crystal; case; functional; remark; unsigned vacuum potential jump ΔV_vac between opposite faces [eV]
a free-standing (100) film of 6 cation layers cut from monoclinic (P21/c) HfO2; with 3 H2O taken up on each face per 27 Å² cell; r2SCAN on r2SCAN+rVV10 geometries; "not checked against measurements; some molecules are loosely bound and turn easily; sensitive to the arrangement of H"; 1.23